Simulation summary

1. SiO2(101) (α-cristobalite, 4.9 single silanols/nm²), reaction O-H* + Si3H8 → O-SiH2(SiH3)* + SiH4 (first ligand exchange), slab area 1.63 nm² per cell: transition-state theory on r²SCAN+rVV10 (remark: this method missed its lab check on barriers) common logarithm of the rate coefficient in s⁻¹ for reaction from the adsorbed state at T = 300 °C -3.8, common logarithm of the rate coefficient in s⁻¹ for reaction from the adsorbed state at T = 400 °C -1.6